Calculated properties

When As on N's site next to P on N's site in wurtzite GaN (P63mc) (charge +1, spin 1/2, about C1 symmetry, nucleus: Ga with 3 N at 1.92 to 1.93 Å and 1 As at 2.29 Å, 2.29 Å from the atom with the most spin, the lower in isotropic coupling's size of 2 such) is calculated with DD-PBE0 on HSE06 geometries, the ⁶⁹Ga quadrupolar coupling constant C_Q is 19.1 MHz and the net spin within the atom's Voronoi cell is 0.001 electrons.